When Mo3Ta2NbC6 (P-3m1) is calculated with r2SCAN meta-GGA, the density is 10.48 g/cm³, the mean distance to the nearest neighbour is 2.203 Å, the lattice constant a is 3.127 Å, the lattice constant c is 15.24 Å and the mean distance from the Mo site to its 6 nearest neighbours is 2.206 Å.

We ran r2SCAN+D3(BJ) on ordered In0.375Ga0.625Se0.625S0.375 (P3m1) (at 2 GPa) and found that its lowest optical phonon at the zone centre (negative if imaginary) is 17.54 cm⁻¹.

We ran GAM on Ta2NbAsP2 (Cc) and found that its shear modulus (Hill average) is 120.2 GPa, its Young's modulus (Hill average) is 300.5 GPa, its highest zone-centre vibration of the computed cell is 427.7 cm⁻¹, its energy of mixing from Nb3AsP2 and Ta3AsP2 in the Fdd2 structure is -0.297 meV/atom, its Poisson's ratio (Hill average) is 0.249 and its longitudinal speed of sound in a polycrystal is 5.828 km/s.

We ran GLLB-SC on ZrGe3Si2N8 (R-3m) and found that its mean electron effective mass is 0.36 electron masses.